4H-silicon carbide (space group P63mc), Rh_i, 4H polytype, charge +1, spin 1, about C3v symmetry, nucleus: C with 4 Si at 1.85 to 2.04 Å and 1 Rh at 2.19 Å, 2.19 Å from the atom with the most spin, mean of 3 alike / HSE06 (remark: the ground state is unsure) / principal ¹³C hyperfine value (smallest in size) 12.5 MHz / principal ¹³C hyperfine value (middle in size) 12.8 MHz / principal ¹³C hyperfine value (largest in size) 21.3 MHz / core-polarization part of the isotropic ¹³C hyperfine coupling -1.46 MHz
cubic diamond (carbon), (Be_C + Be_C) complex, charge +1, spin 1/2, about Cs symmetry, nucleus: C with 3 C at 1.50 to 1.53 Å and 1 Be at 1.86 Å, 2.71 Å from the atom with the most spin, mean of 2 alike / HSE06 / principal ¹³C hyperfine value (smallest in size) 23.9 MHz / principal ¹³C hyperfine value (middle in size) 24.3 MHz / principal ¹³C hyperfine value (largest in size) 66.4 MHz / core-polarization part of the isotropic ¹³C hyperfine coupling -15.7 MHz
c-boron nitride, (C_N + V_B) complex, charge 0, spin 1, about C3v symmetry, nucleus: C with 3 B at 1.56 Å, part of the defect, 2.78 Å from the atom with the most spin / HSE06 / principal ¹³C hyperfine value (smallest in size) 2.74 MHz / principal ¹³C hyperfine value (middle in size) 2.74 MHz / principal ¹³C hyperfine value (largest in size) -9.78 MHz / core-polarization part of the isotropic ¹³C hyperfine coupling 3.41 MHz
cubic indium(III) oxide, (C_O + F_O) complex, charge 0, spin 1/2, about C1 symmetry, nucleus: C with 4 In at 2.11 to 2.33 Å, part of the defect and with the most spin / HSE06 (remark: this charge is never the stable one) / principal ¹³C hyperfine value (smallest in size) -13.7 MHz / principal ¹³C hyperfine value (middle in size) -14.7 MHz / principal ¹³C hyperfine value (largest in size) 152 MHz / core-polarization part of the isotropic ¹³C hyperfine coupling -65.5 MHz